Relaxed structures from a DFT study of P on Si's site in ZrSiO4 (I41/amd)

They can include metastable forms and reference structures, such as a clean host or a free molecule. Learned potentials proposed many of the starting structures, and made any amorphous part.

A periodic cell (O120PSi29Zr30, charge +1), relaxed in HSE06:
180
Lattice="-9.9342 3.3114 -8.982 3.3114 9.9342 8.982 9.9342 -3.3114 -8.982" pbc="T T T"
O -0.002 0.435 -16.793
Si -0.003 1.651 -15.716
O -1.221 1.649 -14.637
O 1.212 1.654 -14.639
Zr -3.31 1.709 -14.204
O 3.317 -0.44 -13.803
O -0.004 3.751 -13.144
Zr 0.007 1.661 -12.725
O -4.522 1.66 -12.307
O -2.098 1.66 -12.307
O 2.097 1.653 -12.304
O 2.09 4.967 -11.643
Zr 6.629 -1.656 -11.224
Si -3.31 1.652 -11.224
Si 3.312 1.655 -11.226
Zr -0.005 4.967 -11.224
O -0.004 0.434 -10.814
O -6.621 2.867 -10.812
O -0.001 2.869 -10.807
O 3.314 0.439 -10.149
O -3.309 2.863 -10.143
O 3.31 2.872 -10.149
O 3.311 7.061 -10.149
Si -0.001 1.65 -9.734
Si 6.625 1.66 -9.734
Zr -3.313 4.969 -9.727
Zr 3.297 4.966 -9.722
O 5.415 -1.666 -9.297
O 7.841 -1.665 -9.298
O -5.407 4.967 -9.312
O -1.218 4.976 -9.298
O 1.209 4.976 -9.297
O 5.406 4.97 -9.322
O -1.217 1.648 -8.657
O 1.214 1.649 -8.656
O 5.41 1.661 -8.656
O 1.21 8.277 -8.651
Si 6.629 -1.661 -8.218
Zr -3.31 1.665 -8.229
Zr 3.312 1.655 -8.234
Si -6.622 4.967 -8.234
Si -0.005 4.971 -8.218
Zr 3.321 8.278 -8.239
O 3.318 -0.443 -7.813
O -3.308 3.755 -7.81
O 3.306 3.754 -7.813
O -3.308 6.187 -7.811
O 3.305 6.185 -7.811
O -6.622 3.751 -7.157
O 6.633 3.758 -7.172
O -6.622 6.183 -7.157
O 6.632 6.185 -7.171
O 6.626 -0.439 -7.146
O -0.003 3.749 -7.146
O -0.002 6.181 -7.12
Zr 0 8.278 -6.782
Zr 0.001 1.64 -6.747
Zr 6.623 1.67 -6.747
Si -3.307 4.971 -6.734
Si 3.307 4.968 -6.734
O -4.523 1.655 -6.32
O -2.094 1.654 -6.319
O 2.095 1.653 -6.319
O 4.529 1.657 -6.319
O 8.718 1.657 -6.319
O -4.518 8.28 -6.325
O -2.074 8.279 -6.304
O 2.075 8.278 -6.304
O 4.519 8.277 -6.325
O -4.523 4.968 -5.657
O -2.09 4.973 -5.655
O 2.09 4.971 -5.654
O 4.525 4.968 -5.661
O 8.718 4.968 -5.659
Si -3.308 1.654 -5.239
Si 3.312 1.655 -5.243
Si 9.932 1.656 -5.239
Zr 0 4.913 -5.222
Zr -6.622 4.967 -5.241
Zr 6.623 4.972 -5.245
Si -3.308 8.279 -5.245
Si 3.308 8.278 -5.245
O 0.001 0.433 -4.825
O 6.624 0.451 -4.818
O 0 2.86 -4.818
O 6.623 2.877 -4.825
O -6.627 7.062 -4.821
O 6.627 7.064 -4.825
O 0 7.103 -4.732
O 0 9.454 -4.732
O 3.315 0.44 -4.165
O -3.306 2.871 -4.162
O 3.309 2.871 -4.165
O 9.933 2.87 -4.162
O -3.315 7.067 -4.162
O 3.316 7.065 -4.162
O -3.315 9.491 -4.162
O 3.316 9.49 -4.162
Si 0.001 1.64 -3.739
Si 6.623 1.67 -3.739
Zr -3.317 4.961 -3.743
Zr 3.317 4.961 -3.743
Zr 9.935 4.967 -3.743
Si -6.637 8.278 -3.747
P 0 8.278 -3.743
Si 6.638 8.279 -3.747
O -5.407 4.969 -3.322
O -1.212 4.962 -3.325
O 1.212 4.962 -3.325
O 5.408 4.971 -3.324
O 7.838 4.969 -3.325
O -1.175 8.278 -2.754
O 1.176 8.278 -2.754
O -1.213 1.652 -2.662
O 1.216 1.65 -2.665
O 5.407 1.66 -2.665
O 7.837 1.659 -2.662
O -5.418 8.279 -2.669
O 5.419 8.277 -2.669
O 7.845 8.278 -2.661
Zr -3.364 8.279 -2.265
Zr 3.365 8.277 -2.265
Zr 3.312 1.655 -2.245
Si 0 4.97 -2.242
Si 6.624 4.969 -2.247
O -3.31 3.753 -1.825
O 3.31 3.755 -1.83
O 9.933 3.75 -1.828
O -3.306 6.188 -1.832
O 3.305 6.188 -1.832
O 9.936 6.183 -1.828
O -3.304 10.368 -1.832
O -0.001 3.759 -1.161
O 6.623 3.755 -1.167
O 0 6.203 -1.182
O 6.625 6.184 -1.167
O 0.001 10.353 -1.182
Si 3.308 4.97 -0.753
Si 9.935 4.967 -0.758
Si -3.307 11.586 -0.753
Zr 0.002 1.653 -0.745
Zr 0 8.278 -0.705
Zr 6.638 8.279 -0.74
O -2.096 8.28 -0.366
O 2.097 8.276 -0.366
O 2.096 1.655 -0.329
O 4.529 8.275 -0.34
O -2.093 4.974 0.325
O 2.092 4.97 0.324
O 4.524 4.97 0.324
O 8.726 4.968 0.331
O -4.523 11.586 0.324
O -2.091 11.586 0.324
Zr 6.614 4.967 0.743
Si -3.306 8.284 0.731
Si 3.307 8.273 0.731
Zr 0 4.957 0.753
O -0.003 2.867 1.172
O -0.001 7.069 1.165
O 6.63 7.06 1.171
O 0.002 9.487 1.165
O 3.303 7.06 1.811
O 3.302 9.487 1.81
O 9.937 7.063 1.862
Zr 3.309 4.965 2.241
Si 6.628 8.276 2.248
Zr -3.308 11.591 2.241
Si 0 8.278 2.253
O 1.212 4.967 2.662
O 1.217 8.277 3.323
O 5.41 8.277 3.321
O 7.845 8.273 3.328
Zr 3.312 8.273 3.737
O 3.308 6.18 4.157
O 0.003 10.374 4.82
Zr 6.618 8.284 5.239
O 2.097 8.276 5.657
O 4.527 8.274 5.658
Si 3.311 8.276 6.735
O 3.312 9.49 7.815

A periodic cell (O120PSi29Zr30, net moment 1 μB), relaxed in HSE06:
180
Lattice="-9.9342 3.3114 -8.982 3.3114 9.9342 8.982 9.9342 -3.3114 -8.982" pbc="T T T"
O -0.002 0.442 -16.799
Si -0.006 1.65 -15.715
O -1.226 1.64 -14.643
O 1.206 1.644 -14.633
Zr -3.333 1.67 -14.24
O 3.307 -0.439 -13.8
O -0.004 3.748 -13.137
Zr -0.01 1.65 -12.72
O -2.113 1.629 -12.328
O -4.537 1.666 -12.299
O 2.09 1.654 -12.301
O 2.104 4.967 -11.633
Zr 6.626 -1.646 -11.236
Si -3.314 1.637 -11.231
Si 3.307 1.661 -11.227
Zr 0.002 4.971 -11.216
O -0.018 0.437 -10.797
O -6.631 2.872 -10.807
O -0.012 2.871 -10.804
O 3.31 0.445 -10.152
O -3.301 2.858 -10.154
O 3.308 2.878 -10.149
O 3.315 7.066 -10.147
Si -0.005 1.657 -9.725
Si 6.622 1.669 -9.733
Zr -3.31 4.961 -9.728
Zr 3.317 4.974 -9.722
O 5.409 -1.632 -9.324
O 7.842 -1.628 -9.325
O -5.406 4.961 -9.307
O -1.212 4.987 -9.294
O 1.215 4.99 -9.292
O 5.417 4.974 -9.321
O 1.214 1.664 -8.653
O 5.402 1.673 -8.661
O 1.216 8.286 -8.66
O -1.213 1.662 -8.64
Si 6.627 -1.628 -8.251
Zr -3.309 1.651 -8.234
Zr 3.309 1.662 -8.235
Si -6.622 4.966 -8.23
Si 0.001 4.99 -8.21
Zr 3.305 8.285 -8.227
O 3.301 -0.433 -7.821
O -3.303 3.748 -7.809
O 3.31 3.761 -7.811
O -3.324 6.174 -7.821
O 3.311 6.191 -7.804
O 6.618 -0.422 -7.163
O -6.623 3.751 -7.153
O 6.642 3.759 -7.17
O 6.641 6.185 -7.171
O 0.004 3.77 -7.138
O -6.628 6.18 -7.149
O -0.003 6.198 -7.11
Zr -0.029 8.313 -6.754
Zr 0.001 1.67 -6.731
Zr 6.621 1.667 -6.737
Si -3.307 4.967 -6.734
Si 3.311 4.973 -6.73
O -2.128 8.223 -6.358
O -4.53 1.66 -6.318
O -2.095 1.661 -6.313
O 2.097 1.668 -6.315
O 4.526 1.664 -6.319
O 8.716 1.656 -6.309
O -4.542 8.282 -6.306
O 2.077 8.304 -6.31
O 4.512 8.289 -6.307
O -4.523 4.969 -5.656
O -2.091 4.985 -5.653
O 4.533 4.966 -5.661
O 8.723 4.968 -5.651
O 2.098 4.978 -5.647
Si -3.314 1.66 -5.241
Si 3.313 1.665 -5.239
Si 9.932 1.654 -5.231
Zr -6.627 4.968 -5.237
Zr 0.009 4.991 -5.208
Zr 6.627 4.97 -5.244
Si -3.311 8.278 -5.249
Si 3.291 8.279 -5.23
O -0.293 9.507 -4.948
O 0.003 0.458 -4.818
O 6.617 0.451 -4.82
O 0.005 2.895 -4.813
O 6.626 2.879 -4.818
O -6.626 7.064 -4.812
O 6.62 7.064 -4.826
O 0.061 7.185 -4.734
O 3.308 0.45 -4.16
O -3.31 2.878 -4.165
O 3.315 2.878 -4.16
O 9.937 2.869 -4.154
O -3.299 7.074 -4.156
O 3.32 7.055 -4.162
O -3.303 9.499 -4.176
O 3.28 9.479 -4.131
Si 0.004 1.671 -3.741
Si 6.624 1.662 -3.74
Zr -3.313 4.973 -3.742
Zr 3.32 4.971 -3.732
Zr 9.936 4.971 -3.74
Si -6.618 8.281 -3.735
Si 6.622 8.277 -3.744
P 0.144 8.428 -3.74
O -5.411 4.977 -3.322
O -1.208 4.984 -3.326
O 1.216 4.979 -3.304
O 5.413 4.964 -3.325
O 7.841 4.972 -3.321
O -1.214 1.665 -2.669
O 1.218 1.663 -2.663
O 5.409 1.658 -2.662
O 7.84 1.657 -2.661
O -5.393 8.283 -2.666
O -1.099 8.344 -2.746
O 5.413 8.272 -2.661
O 7.841 8.28 -2.672
O 1.224 7.99 -2.534
Zr -3.296 8.292 -2.274
Zr 3.312 1.656 -2.243
Si -0.005 4.971 -2.231
Si 6.625 4.967 -2.245
Zr 3.319 8.26 -2.22
O 3.31 3.745 -1.818
O -3.312 3.768 -1.834
O 9.936 3.759 -1.828
O -3.296 6.197 -1.83
O 3.349 6.169 -1.814
O 9.936 6.193 -1.828
O -3.308 10.376 -1.833
O 0.002 3.743 -1.169
O 6.621 3.75 -1.169
O 6.621 6.182 -1.167
O 0.023 10.357 -1.169
O -0.059 6.154 -1.122
Si 9.936 4.976 -0.754
Zr 6.628 8.281 -0.752
Zr 0.004 1.658 -0.749
Si 3.313 4.957 -0.738
Zr 0.029 8.251 -0.727
Si -3.313 11.59 -0.75
O -2.087 8.279 -0.371
O 2.097 1.656 -0.325
O 2.112 8.291 -0.29
O 4.538 8.278 -0.318
O -2.105 4.96 0.337
O 2.091 4.973 0.332
O 4.522 4.954 0.343
O 8.717 4.973 0.319
O -4.527 11.588 0.332
O -2.094 11.59 0.323
Zr 6.613 4.96 0.746
Si -3.294 8.283 0.728
Zr -0.009 4.959 0.759
Si 3.332 8.286 0.771
O -0.002 2.869 1.176
O 0.002 7.062 1.184
O 6.63 7.066 1.172
O 0.003 9.495 1.18
O 3.324 7.067 1.842
O 9.943 7.085 1.79
O 3.332 9.503 1.843
Si 6.614 8.289 2.241
Zr -3.317 11.59 2.245
Zr 3.306 4.97 2.255
Si 0.005 8.281 2.256
O 1.213 4.964 2.674
O 1.221 8.283 3.331
O 5.404 8.281 3.324
O 7.826 8.323 3.317
Zr 3.315 8.286 3.754
O 3.306 6.186 4.173
O -0.001 10.38 4.819
Zr 6.625 8.289 5.234
O 2.098 8.286 5.665
O 4.528 8.283 5.662
Si 3.314 8.282 6.741
O 3.314 9.498 7.816

A periodic cell (O120PSi29Zr30, charge -1, net moment 2 μB), relaxed in HSE06:
180
Lattice="-9.9342 3.3114 -8.982 3.3114 9.9342 8.982 9.9342 -3.3114 -8.982" pbc="T T T"
O -0.004 0.436 -16.793
Si -0.002 1.65 -15.714
O -1.212 1.652 -14.634
O 1.217 1.652 -14.643
Zr -3.31 1.698 -14.206
O 3.315 -0.444 -13.802
O -0.002 3.755 -13.146
Zr 0.006 1.658 -12.723
O -4.522 1.664 -12.298
O -2.096 1.664 -12.305
O 2.1 1.658 -12.299
O 2.083 4.965 -11.647
Zr 6.626 -1.656 -11.223
Si -3.306 1.657 -11.223
Si 3.317 1.658 -11.226
Zr -0.005 4.965 -11.224
O -0.009 0.446 -10.816
O -6.624 2.875 -10.807
O -0.004 2.876 -10.802
O 3.314 7.064 -10.15
O 3.322 0.444 -10.149
O -3.305 2.87 -10.144
O 3.313 2.873 -10.149
Si -0.004 1.654 -9.734
Si 6.618 1.653 -9.734
Zr -3.311 4.969 -9.726
Zr 3.303 4.967 -9.728
O 5.418 -1.665 -9.296
O 7.845 -1.662 -9.298
O -5.406 4.968 -9.314
O -1.215 4.979 -9.293
O 1.212 4.978 -9.3
O 5.405 4.968 -9.311
O -1.217 1.653 -8.653
O 1.213 1.65 -8.659
O 5.407 1.658 -8.653
O 1.208 8.278 -8.658
Si 6.632 -1.656 -8.218
Zr -3.311 1.662 -8.232
Zr 3.31 1.655 -8.234
Si -6.619 4.968 -8.236
Si 0.001 4.972 -8.218
Zr 3.318 8.276 -8.235
O 3.316 -0.441 -7.809
O -3.315 3.753 -7.812
O 3.304 3.752 -7.813
O -3.316 6.182 -7.811
O 3.303 6.182 -7.81
O 6.628 -0.432 -7.151
O 0.002 3.748 -7.152
O -6.62 3.753 -7.161
O 6.64 3.759 -7.171
O -6.617 6.184 -7.16
O 6.64 6.185 -7.17
O 0.009 6.18 -7.124
Zr 0 8.279 -6.783
Zr 0.001 1.645 -6.741
Zr 6.624 1.668 -6.743
Si -3.316 4.967 -6.734
Si 3.308 4.966 -6.735
O -4.521 1.656 -6.316
O -2.095 1.653 -6.321
O 2.099 1.654 -6.315
O 4.529 1.663 -6.32
O 8.72 1.659 -6.317
O -4.52 8.28 -6.322
O -2.079 8.28 -6.308
O 2.086 8.279 -6.305
O 4.525 8.279 -6.326
O -4.531 4.966 -5.658
O -2.103 4.966 -5.657
O 2.1 4.966 -5.65
O 4.531 4.966 -5.669
O 8.719 4.967 -5.658
Si -3.306 1.655 -5.24
Si 3.315 1.657 -5.242
Si 9.935 1.658 -5.24
Zr -0.002 4.923 -5.225
Zr -6.623 4.966 -5.241
Zr 6.622 4.972 -5.245
Si -3.307 8.279 -5.245
Si 3.315 8.28 -5.244
O -0.006 0.427 -4.82
O 6.62 0.457 -4.822
O -0.008 2.85 -4.82
O 6.621 2.88 -4.822
O -6.632 7.064 -4.824
O 6.623 7.062 -4.823
O -0.01 7.101 -4.733
O -0.004 9.45 -4.733
O 3.315 0.442 -4.166
O -3.304 2.869 -4.162
O 3.317 2.869 -4.163
O 9.935 2.874 -4.165
O -3.313 7.063 -4.17
O 3.325 7.065 -4.168
O -3.315 9.492 -4.166
O 3.321 9.494 -4.166
Si -0.004 1.638 -3.74
Si 6.62 1.669 -3.741
Zr -3.314 4.964 -3.744
Zr 3.316 4.965 -3.743
Zr 9.936 4.967 -3.744
Si -6.642 8.276 -3.747
P -0.007 8.276 -3.744
Si 6.634 8.277 -3.745
O -5.405 4.967 -3.324
O -1.215 4.962 -3.314
O 1.212 4.956 -3.325
O 5.413 4.969 -3.322
O 7.841 4.97 -3.324
O -1.181 8.274 -2.755
O 1.167 8.28 -2.759
O -1.214 1.648 -2.659
O 1.215 1.648 -2.669
O 5.405 1.658 -2.666
O 7.834 1.661 -2.665
O -5.43 8.275 -2.669
O 5.425 8.277 -2.662
O 7.848 8.276 -2.668
Zr -3.357 8.277 -2.262
Zr 3.35 8.279 -2.26
Zr 3.311 1.655 -2.25
Si 0.003 4.968 -2.242
Si 6.628 4.969 -2.247
O -3.314 3.743 -1.822
O 3.308 3.745 -1.827
O 9.929 3.752 -1.829
O -3.32 6.172 -1.834
O 3.296 6.174 -1.834
O 9.932 6.183 -1.827
O -3.317 10.381 -1.836
O 0.002 3.755 -1.163
O 6.626 3.753 -1.17
O 0.007 6.196 -1.18
O 6.632 6.181 -1.167
O 0.008 10.365 -1.178
Si 3.303 4.964 -0.754
Si 9.93 4.966 -0.758
Si -3.312 11.59 -0.754
Zr 0.003 1.653 -0.743
Zr 0.006 8.277 -0.706
Zr 6.634 8.279 -0.744
O -2.096 8.285 -0.366
O 2.107 8.277 -0.351
O 2.098 1.657 -0.327
O 4.54 8.279 -0.331
O -2.097 4.968 0.321
O 2.092 4.962 0.327
O 4.52 4.967 0.32
O 8.722 4.966 0.327
O -4.525 11.589 0.325
O -2.094 11.588 0.32
Zr 6.614 4.967 0.743
Si -3.301 8.284 0.732
Si 3.317 8.275 0.736
Zr -0.002 4.959 0.751
O -0.001 2.865 1.173
O -0.003 7.065 1.169
O 6.623 7.062 1.17
O -0.001 9.487 1.169
O 3.311 7.061 1.814
O 3.309 9.487 1.816
O 9.945 7.07 1.857
Zr 3.31 4.965 2.239
Si 6.623 8.276 2.247
Zr -3.308 11.592 2.241
Si -0.001 8.276 2.252
O 1.214 4.967 2.663
O 1.216 8.275 3.32
O 5.404 8.276 3.319
O 7.835 8.272 3.326
Zr 3.313 8.272 3.739
O 3.302 6.18 4.16
O 0.007 10.374 4.817
Zr 6.621 8.281 5.239
O 2.096 8.276 5.663
O 4.525 8.28 5.657
Si 3.313 8.278 6.736
O 3.315 9.492 7.815

A periodic cell (O120PSi29Zr30, charge -2, net moment 1 μB), relaxed in HSE06:
180
Lattice="-9.9342 3.3114 -8.982 3.3114 9.9342 8.982 9.9342 -3.3114 -8.982" pbc="T T T"
O 0.005 0.445 -16.811
Si 0.015 1.654 -15.728
O 1.236 1.664 -14.656
O -1.188 1.661 -14.648
Zr -3.309 1.523 -14.259
O 3.322 -0.434 -13.796
O 0.01 3.759 -13.136
Zr -0.01 1.665 -12.735
O -4.53 1.639 -12.299
O -2.074 1.64 -12.295
O 2.098 1.662 -12.305
O 2.092 4.966 -11.655
Zr 6.639 -1.65 -11.245
Si -3.305 1.628 -11.242
Si 3.311 1.656 -11.226
Zr 0.007 4.977 -11.22
O 0.023 0.444 -10.806
O -6.615 2.873 -10.806
O 0.008 2.878 -10.801
O 3.31 0.439 -10.151
O -3.305 2.857 -10.164
O 3.314 7.066 -10.15
O 3.3 2.866 -10.145
Si 6.622 1.645 -9.717
Si 0.008 1.66 -9.734
Zr -3.309 4.951 -9.739
Zr 3.332 4.971 -9.745
O 7.849 -1.606 -9.359
O 5.411 -1.609 -9.348
O -5.401 4.952 -9.311
O -1.215 4.966 -9.313
O 1.217 4.98 -9.313
O 5.378 4.953 -9.273
O -1.209 1.645 -8.662
O 1.219 1.64 -8.654
O 5.392 1.649 -8.657
O 1.237 8.281 -8.654
Si 6.635 -1.604 -8.283
Zr -3.311 1.635 -8.248
Zr 3.319 1.657 -8.231
Si -6.617 4.964 -8.239
Si 0.001 4.984 -8.235
Zr 3.306 8.285 -8.237
O 3.298 -0.446 -7.819
O -3.318 3.735 -7.823
O 3.29 3.747 -7.803
O -3.325 6.165 -7.819
O 3.32 6.185 -7.808
O 6.625 -0.418 -7.189
O 0.001 3.724 -7.191
O -6.619 3.751 -7.162
O -6.602 6.177 -7.159
O 6.564 3.744 -7.1
O -0.019 6.16 -7.133
O 6.556 6.185 -7.106
Zr -0.002 1.607 -6.759
Zr 6.626 1.632 -6.705
Si -3.326 4.95 -6.746
Si 3.301 4.97 -6.735
Zr 0.021 8.376 -6.624
O -2.097 1.636 -6.331
O 2.093 1.642 -6.312
O 4.52 1.643 -6.324
O -4.528 1.66 -6.312
O 8.724 1.657 -6.298
O -2.1 8.24 -6.327
O -4.517 8.276 -6.299
O 2.157 8.268 -6.304
O 4.569 8.329 -6.338
O -2.105 4.931 -5.68
O -4.531 4.956 -5.661
O 2.077 4.973 -5.663
O 4.498 4.959 -5.641
O 8.701 4.976 -5.639
Zr -0.029 4.843 -5.302
Si 3.315 1.641 -5.238
Si -3.306 1.651 -5.247
Si 9.943 1.66 -5.232
Zr -6.618 4.968 -5.236
Zr 6.592 4.962 -5.205
Si -3.287 8.265 -5.224
Si 3.379 8.309 -5.239
O 0.001 9.56 -5.021
O -0.045 2.781 -4.896
O 0.118 7.012 -4.856
O 0.012 0.389 -4.825
O 6.627 0.447 -4.826
O 6.622 2.878 -4.787
O -6.613 7.055 -4.816
O 6.628 7.069 -4.804
O 3.311 0.423 -4.166
O -3.302 2.867 -4.172
O 3.343 2.853 -4.162
O 9.935 2.876 -4.153
O -3.291 7.038 -4.166
O 3.492 7.104 -4.161
O -3.284 9.485 -4.159
O 3.376 9.523 -4.164
Si 0.011 1.616 -3.762
Si 6.629 1.638 -3.741
Zr -3.296 4.974 -3.731
Zr 3.238 4.976 -3.739
Zr 9.928 4.969 -3.73
Si -6.606 8.268 -3.731
Si 6.645 8.285 -3.74
P 0.756 7.035 -3.421
O 1.206 4.485 -3.34
O -1.221 4.918 -3.347
O -5.405 4.962 -3.317
O 5.392 4.971 -3.31
O 7.831 4.969 -3.304
O -1.206 1.64 -2.695
O 1.224 1.626 -2.687
O 5.417 1.636 -2.656
O 7.845 1.65 -2.659
O -5.41 8.266 -2.651
O 7.862 8.278 -2.675
O 1.272 8.354 -2.739
O 5.449 8.302 -2.638
O -1.245 8.173 -2.443
Zr 3.321 1.654 -2.257
Si 0.036 4.998 -2.283
Si 6.607 4.963 -2.236
Zr -3.173 8.266 -2.209
Zr 3.376 8.302 -2.231
O -3.31 3.749 -1.826
O 3.355 3.737 -1.809
O 9.938 3.762 -1.816
O -3.31 6.164 -1.81
O 3.263 6.17 -1.823
O 9.946 6.189 -1.819
O -3.3 10.376 -1.818
O 6.616 3.744 -1.164
O -0.041 3.754 -1.169
O 6.619 6.186 -1.168
O 0.009 10.377 -1.149
O 0.027 6.105 -1.038
Zr 0.008 1.69 -0.769
Zr -0.106 8.276 -0.773
Si -3.308 11.59 -0.752
Si 3.323 4.953 -0.738
Si 9.942 4.977 -0.726
Zr 6.642 8.276 -0.743
O 2.087 8.276 -0.364
O 2.104 1.664 -0.336
O 4.524 8.26 -0.323
O -2.124 8.295 -0.186
O 2.119 4.925 0.349
O 4.544 4.984 0.332
O 8.707 4.974 0.315
O -4.524 11.591 0.32
O -2.097 11.584 0.334
O -2.114 4.964 0.358
Si 3.279 8.255 0.729
Zr -0.002 4.96 0.753
Zr 6.651 4.955 0.76
Si -3.377 8.272 0.813
O 0.013 2.866 1.162
O -0.015 7.056 1.206
O 6.634 7.061 1.161
O -0.018 9.506 1.195
O 9.952 7.078 1.692
O 3.287 7.047 1.816
O 3.294 9.469 1.811
Zr 3.324 4.956 2.249
Si 6.613 8.273 2.243
Zr -3.304 11.589 2.242
Si -0.021 8.279 2.257
O 1.231 4.962 2.684
O 1.202 8.278 3.334
O 5.391 8.258 3.309
O 7.822 8.283 3.313
Zr 3.305 8.248 3.741
O 3.317 6.169 4.164
O 0.007 10.371 4.813
Zr 6.644 8.252 5.238
O 2.098 8.266 5.66
O 4.533 8.262 5.657
Si 3.319 8.279 6.735
O 3.317 9.501 7.801

A periodic cell (O120PSi29Zr30, charge -3), relaxed in HSE06:
180
Lattice="-9.9342 3.3114 -8.982 3.3114 9.9342 8.982 9.9342 -3.3114 -8.982" pbc="T T T"
O 0.019 0.454 -16.806
Si 0.052 1.684 -15.749
O 1.259 1.666 -14.668
O -1.155 1.799 -14.694
Zr -3.251 1.726 -14.303
O 3.305 -0.43 -13.787
O 0.044 3.776 -13.149
Zr -0.023 1.678 -12.744
O -4.577 1.875 -12.351
O 2.102 1.661 -12.308
O -2.035 1.833 -12.337
O 2.088 4.979 -11.672
Si -3.325 1.383 -11.366
Zr 6.614 -1.657 -11.233
Si 3.313 1.649 -11.231
Zr 0.005 4.955 -11.248
O -0.026 0.453 -10.817
O -6.659 2.892 -10.786
O 0.047 2.876 -10.809
O 3.316 0.436 -10.15
O -3.311 2.753 -10.208
O 3.316 7.06 -10.155
O 3.311 2.859 -10.148
Zr -3.308 4.826 -9.777
Zr 3.316 4.96 -9.751
Si 6.609 1.64 -9.718
Si 0.003 1.66 -9.735
O -1.218 4.893 -9.366
O 1.223 4.929 -9.354
O 7.838 -1.651 -9.332
O 5.397 -1.643 -9.336
O -5.401 4.944 -9.322
O 5.373 4.973 -9.262
O 1.226 1.634 -8.664
O 1.237 8.276 -8.674
O 5.403 1.633 -8.63
O -1.199 1.661 -8.648
Si 6.613 -1.653 -8.263
Zr -3.314 1.632 -8.272
Si -0.003 4.916 -8.289
Zr 3.303 1.645 -8.232
Si -6.61 4.971 -8.24
Zr 3.315 8.272 -8.237
Si 6.535 5.009 -8.133
O 3.308 -0.449 -7.815
O -3.314 3.736 -7.835
O 3.316 3.737 -7.809
O -3.303 6.165 -7.816
O 3.323 6.166 -7.824
O -0.019 6.169 -7.298
O 6.634 -0.411 -7.208
O 0.008 3.723 -7.201
O -6.627 3.762 -7.157
O -6.588 6.188 -7.166
O 6.544 3.768 -7.091
O 6.497 6.21 -7.05
Zr -0.014 1.675 -6.724
Zr 6.625 1.684 -6.735
Si -3.311 4.951 -6.749
Si 3.311 4.959 -6.739
Zr 0.053 8.219 -6.643
O 2.18 8.233 -6.392
O -4.542 1.663 -6.288
O -2.094 1.666 -6.3
O 2.095 1.651 -6.325
O 4.522 1.655 -6.307
O 8.732 1.66 -6.323
O -4.495 8.274 -6.289
O -2.077 8.316 -6.309
O 4.56 8.294 -6.291
O -4.529 4.944 -5.672
O -2.107 4.946 -5.668
O 2.1 4.949 -5.673
O 4.506 4.969 -5.634
O 8.699 4.969 -5.63
Si 9.949 1.669 -5.25
Zr -0.001 5.113 -5.283
Si -3.313 1.66 -5.236
Si 3.3 1.66 -5.239
Zr -6.608 4.969 -5.234
Zr 6.599 4.987 -5.186
Si -3.263 8.278 -5.202
Si 3.319 8.285 -5.244
O 0.102 7.008 -5.043
O 0.538 9.68 -5.007
O 6.644 0.501 -4.887
O 0.005 0.422 -4.809
O 0.005 2.857 -4.832
O 6.617 2.899 -4.791
O -6.607 7.063 -4.823
O 6.613 7.073 -4.771
O 3.276 0.448 -4.166
O 3.308 2.873 -4.16
O 9.923 2.882 -4.17
O -3.301 7.038 -4.162
O 3.283 7.077 -4.157
O 3.309 9.516 -4.19
O -3.316 2.868 -4.148
O -3.298 9.482 -4.115
Si -0.001 1.661 -3.756
Si 6.622 1.656 -3.754
Zr -3.292 4.986 -3.735
Zr 3.284 4.978 -3.744
Zr 9.93 4.966 -3.723
Si -6.607 8.275 -3.738
Si 6.59 8.297 -3.715
P -0.119 9.21 -3.574
O -5.405 4.951 -3.326
O -1.225 5.007 -3.294
O 1.227 4.964 -3.322
O 5.396 4.963 -3.302
O 7.831 4.961 -3.297
O -1.218 1.639 -2.677
O 5.403 1.625 -2.686
O 7.84 1.632 -2.69
O 1.211 1.657 -2.666
O 7.818 8.286 -2.655
O 1.134 8.51 -2.659
O -5.426 8.256 -2.64
O 5.372 8.303 -2.649
Zr 3.308 1.65 -2.25
Si 0.013 4.979 -2.251
Zr 3.177 8.302 -2.256
Si 6.613 4.932 -2.221
O -1.349 7.899 -2.217
Zr -3.229 8.261 -2.146
O -3.299 3.735 -1.81
O 9.936 3.745 -1.823
O 3.324 3.75 -1.818
O -3.415 6.154 -1.801
O 3.295 6.184 -1.822
O 9.935 6.176 -1.822
O -3.254 10.397 -1.808
O -0.016 3.73 -1.201
O 6.617 3.703 -1.171
O 6.613 6.163 -1.164
O 0.133 6.115 -1.098
O -0.06 10.353 -1.018
Zr 0.002 1.658 -0.77
Zr 6.585 8.264 -0.754
Si 3.328 4.97 -0.745
Si 9.936 4.959 -0.734
Zr -0.094 8.231 -0.706
Si -3.307 11.607 -0.734
O 2.105 1.67 -0.331
O 2.081 8.241 -0.323
O 4.51 8.293 -0.32
O -2.127 8.407 -0.078
O -2.095 5.003 0.324
O 4.548 4.976 0.331
O 8.705 4.963 0.308
O -4.534 11.583 0.33
O 2.131 4.94 0.351
O -2.122 11.617 0.373
Zr 0.029 4.968 0.737
Si 3.293 8.276 0.748
Zr 6.659 4.935 0.761
O 0.056 2.883 1.124
O -0.015 7.045 1.221
O 6.606 7.056 1.151
O 0.027 9.508 1.259
O 3.314 7.06 1.832
O 9.919 7.082 1.783
O 3.291 9.487 1.835
Si 6.627 8.261 2.236
Zr 3.352 4.968 2.251
Si -0.01 8.275 2.283
Zr -3.309 11.606 2.271
O 1.238 4.971 2.667
O 5.415 8.266 3.316
O 7.854 8.256 3.291
O 1.208 8.249 3.361
Zr 3.32 8.277 3.747
O 3.332 6.179 4.164
O -0.005 10.373 4.823
Zr 6.666 8.276 5.237
O 2.097 8.273 5.669
O 4.532 8.271 5.658
Si 3.322 8.276 6.734
O 3.323 9.495 7.805
